Simulation summary

A C atom (in C4H9O2Sb; bonded to H, O and C) of the adsorbed product of the step O-Sb(OEt)2* + H → O-Sb(OEt)(OCHMe)* + H2 (earlier: Sb(OEt)3 binds at O-H and loses OEt as EtOH) on α-cristobalite SiO<sub>2</sub>(101) slab with single (Q3) silanols at a coverage of 4.9 nm⁻² (adsorbed at an areal density of 0.61/nm²) was studied in HSE06 ΔSCF on r²SCAN+rVV10 geometries (remark: not checked against measurements; the product may have lower forms; less sure, as electrons probably drifted into a level that the hole pulls down; about the mean of a spin-split line), where its core-level C 1s binding-energy shift (relative to C bonded to 2 H, O and C in gaseous Sb(OEt)3) equals -0.68 eV.